According to HSEsol, Cu2SSe3SiZn(010) surface (Cm, #8) (thickness t = 7.7 Å) has a computed bandgap of 2.28 eV.